{"formula": "rutile titanium dioxide", "case": "Ar interstitial (Ar_i)", "xc": "r²SCAN", "remark": "the guest may have taken a host atom's site", "distance from the Ar atom to its nearest neighbour, Ti (charge +2) [Å]": 2.40}